Relaxed structures from a DFT study of the etch step (*Ge)2GeCl2 → the surface without it + GeCl2(g) (GeCl2 leaving; once the site has reacted with 1 HCl) on Ge(100)-(2×1), with one H on each dimer atom

They can include metastable forms, forms that only their symmetry keeps from distorting, and reference structures, such as a clean host or a free molecule. Many lattices were held, and may come from another functional. Learned potentials proposed many of the starting structures, and made any amorphous part.

A slab (2 Cl, 56 Ge and 24 H atoms), relaxed in r2SCAN+rVV10 with the first 32 atoms held:
82
Lattice="11.3135 0 0 0 11.3135 0 0 0 25" pbc="T T F"
H 3.677 0.849 6.007
H 9.331 0.846 6
H 4.808 1.98 6.007
H 10.467 1.982 6
H 0.846 3.674 6
H 6.505 3.677 6.007
H 1.982 4.811 6
H 7.637 4.808 6.007
H 3.674 6.503 6
H 9.334 6.505 6.007
H 4.811 7.639 6
H 10.465 7.637 6.007
H 0.849 9.334 6.007
H 6.503 9.331 6
H 1.98 10.465 6.007
H 7.639 10.467 6
Ge 2.828 0 6.937
Ge 8.485 0 6.937
Ge 0 2.828 6.937
Ge 5.657 2.828 6.937
Ge 2.828 5.657 6.937
Ge 8.485 5.657 6.937
Ge 0 8.485 6.937
Ge 5.657 8.485 6.937
Ge 1.414 1.414 8.352
Ge 7.071 1.414 8.352
Ge 4.243 4.243 8.352
Ge 9.899 4.243 8.352
Ge 1.414 7.071 8.352
Ge 7.071 7.071 8.352
Ge 4.243 9.899 8.352
Ge 9.899 9.899 8.352
Ge 8.53 2.783 9.742
Ge 11.291 0.022 9.762
Ge 2.823 2.851 9.77
Ge 0.014 5.639 9.779
Ge 5.624 5.689 9.762
Ge 2.829 8.484 9.754
Ge 8.464 8.491 9.768
Ge 5.673 11.303 9.779
Ge 7.091 4.219 11.028
Ge 4.267 1.45 11.142
Ge 9.866 7.047 11.14
Ge 1.405 9.914 11.113
Ge 4.209 7.106 11.239
Ge 7.066 9.872 11.25
Ge 9.914 1.405 11.265
Ge 1.445 4.25 11.257
Ge 2.834 0.026 12.481
Ge 5.725 2.899 12.5
Ge 8.413 5.589 12.492
Ge 11.296 8.48 12.477
Ge 0.038 2.841 12.701
Ge 2.848 5.684 12.734
Ge 5.628 8.475 12.724
Ge 8.472 11.284 12.691
Ge 1.551 1.409 14.037
Ge 7.036 1.469 14.004
Ge 9.837 4.277 14.003
Ge 4.566 4.426 14.029
Ge 6.844 6.722 14.006
Ge 1.321 7.158 14.044
Ge 9.922 9.787 14.021
Ge 4.163 10.001 14.04
Ge 8.852 7.796 15.167
Ge 5.154 0.571 15.279
Ge 3.504 2.462 15.273
Ge 10.756 6.149 15.28
Ge 2.282 9.042 15.294
Ge 0.514 10.811 15.289
Ge 8.451 2.858 15.411
H 9.362 1.951 16.265
H 7.593 3.722 16.354
H 8.454 8.247 16.646
H 5.54 0.203 16.73
H 3.083 2.752 16.733
H 11.094 5.791 16.744
H 2.658 8.668 16.747
H 0.142 11.173 16.744
Ge 6.378 8.355 17.154
Cl 6.459 6.27 17.907
Cl 7.009 9.456 18.956

A slab (2 Cl, 56 Ge and 24 H atoms), relaxed in r2SCAN+rVV10 with the first 32 atoms held:
82
Lattice="11.3135 0 0 0 11.3135 0 0 0 25" pbc="T T F"
H 3.677 0.849 6.007
H 9.331 0.846 6
H 4.808 1.98 6.007
H 10.467 1.982 6
H 0.846 3.674 6
H 6.505 3.677 6.007
H 1.982 4.811 6
H 7.637 4.808 6.007
H 3.674 6.503 6
H 9.334 6.505 6.007
H 4.811 7.639 6
H 10.465 7.637 6.007
H 0.849 9.334 6.007
H 6.503 9.331 6
H 1.98 10.465 6.007
H 7.639 10.467 6
Ge 2.828 0 6.937
Ge 8.485 0 6.937
Ge 0 2.828 6.937
Ge 5.657 2.828 6.937
Ge 2.828 5.657 6.937
Ge 8.485 5.657 6.937
Ge 0 8.485 6.937
Ge 5.657 8.485 6.937
Ge 1.414 1.414 8.352
Ge 7.071 1.414 8.352
Ge 4.243 4.243 8.352
Ge 9.899 4.243 8.352
Ge 1.414 7.071 8.352
Ge 7.071 7.071 8.352
Ge 4.243 9.899 8.352
Ge 9.899 9.899 8.352
Ge 8.528 2.781 9.743
Ge 11.291 0.019 9.758
Ge 2.826 2.849 9.769
Ge 0.014 5.638 9.78
Ge 5.628 5.688 9.759
Ge 2.835 8.482 9.754
Ge 8.464 8.49 9.77
Ge 5.673 11.303 9.784
Ge 7.091 4.222 11.03
Ge 4.268 1.453 11.149
Ge 9.867 7.048 11.14
Ge 1.406 9.912 11.106
Ge 4.224 7.108 11.237
Ge 9.904 1.39 11.262
Ge 1.445 4.245 11.252
Ge 7.066 9.869 11.258
Ge 2.829 0.024 12.479
Ge 5.724 2.91 12.509
Ge 8.411 5.595 12.495
Ge 11.303 8.477 12.471
Ge 0.03 2.827 12.681
Ge 2.858 5.686 12.716
Ge 5.639 8.469 12.744
Ge 8.47 11.271 12.71
Ge 1.527 1.398 14.027
Ge 7.039 1.48 14.014
Ge 9.843 4.265 13.977
Ge 4.565 4.448 14.032
Ge 6.871 6.727 14.041
Ge 1.342 7.159 14.023
Ge 9.928 9.763 14.03
Ge 4.146 9.993 14.042
Ge 5.099 0.619 15.237
Ge 10.801 6.113 15.247
Ge 8.904 7.759 15.21
Ge 3.444 2.51 15.254
Ge 2.276 9.033 15.308
Ge 0.509 10.8 15.293
Ge 8.474 2.86 15.414
H 9.4 1.958 16.252
H 7.625 3.724 16.366
Ge 7.037 9.822 16.405
H 5.443 0.274 16.725
H 3.038 2.772 16.724
H 11.148 5.739 16.705
H 8.66 8.142 16.716
H 0.127 11.177 16.741
H 2.644 8.646 16.753
Cl 5.67 8.547 17.599
Cl 8.176 10.879 17.985

A slab (2 Cl, 56 Ge and 24 H atoms), relaxed in r2SCAN+rVV10 with the first 32 atoms held:
82
Lattice="11.3135 0 0 0 11.3135 0 0 0 25" pbc="T T F"
H 3.677 0.849 6.007
H 9.331 0.846 6
H 4.808 1.98 6.007
H 10.467 1.982 6
H 0.846 3.674 6
H 6.505 3.677 6.007
H 1.982 4.811 6
H 7.637 4.808 6.007
H 3.674 6.503 6
H 9.334 6.505 6.007
H 4.811 7.639 6
H 10.465 7.637 6.007
H 0.849 9.334 6.007
H 6.503 9.331 6
H 1.98 10.465 6.007
H 7.639 10.467 6
Ge 2.828 0 6.937
Ge 8.485 0 6.937
Ge 0 2.828 6.937
Ge 5.657 2.828 6.937
Ge 2.828 5.657 6.937
Ge 8.485 5.657 6.937
Ge 0 8.485 6.937
Ge 5.657 8.485 6.937
Ge 1.414 1.414 8.352
Ge 7.071 1.414 8.352
Ge 4.243 4.243 8.352
Ge 9.899 4.243 8.352
Ge 1.414 7.071 8.352
Ge 7.071 7.071 8.352
Ge 4.243 9.899 8.352
Ge 9.899 9.899 8.352
Ge 8.527 2.783 9.745
Ge 11.29 0.02 9.759
Ge 2.824 2.85 9.769
Ge 0.012 5.64 9.779
Ge 5.627 5.689 9.76
Ge 2.835 8.483 9.754
Ge 8.462 8.492 9.77
Ge 5.671 11.304 9.783
Ge 7.089 4.224 11.033
Ge 4.266 1.454 11.148
Ge 9.866 7.05 11.14
Ge 1.406 9.914 11.107
Ge 4.223 7.11 11.239
Ge 9.903 1.393 11.262
Ge 1.444 4.248 11.252
Ge 7.064 9.872 11.258
Ge 2.826 0.028 12.481
Ge 5.717 2.912 12.508
Ge 8.409 5.599 12.497
Ge 11.299 8.483 12.471
Ge 0.027 2.831 12.681
Ge 2.854 5.69 12.717
Ge 5.636 8.474 12.745
Ge 8.468 11.275 12.71
Ge 1.523 1.402 14.03
Ge 7.034 1.485 14.012
Ge 9.839 4.267 13.98
Ge 4.563 4.454 14.033
Ge 6.873 6.736 14.043
Ge 1.338 7.164 14.023
Ge 9.926 9.768 14.032
Ge 4.142 9.994 14.043
Ge 5.096 0.621 15.236
Ge 10.797 6.116 15.248
Ge 8.904 7.767 15.215
Ge 3.443 2.514 15.251
Ge 2.271 9.038 15.309
Ge 0.505 10.807 15.299
Ge 8.467 2.863 15.416
H 9.384 1.959 16.262
H 7.616 3.73 16.363
Ge 7.035 9.845 16.447
H 5.445 0.274 16.723
H 3.042 2.776 16.724
H 11.145 5.745 16.707
H 8.655 8.156 16.718
H 0.123 11.18 16.748
H 2.634 8.652 16.756
Cl 5.661 8.528 17.589
Cl 8.134 10.872 18.071
